{"formula": "gaseous TaCl5(C2H4)", "case": "name: pentachloro(ethylene)tantalum", "xc": "ωB97M-V//ωB97X-D3(BJ)", "E(cation, rearranged minimum) − E(cation, neutral geometry) [eV]": -1.33, "anion energy change on optimisation from the neutral molecule's geometry [eV]": -0.49}